Calculations on Ba4HfZrPb2O12 (space group I4/mmm) with MACE-MPA-0 (machine-learned potential) (remark: doubtful: the cell and its end members may not have kept one structure) yield a ΔH_mix relative to Ba₂ZrPbO₆ (P4/mmm) and Ba₂HfPbO₆ (P4/mmm) of -0.019 meV atom⁻¹.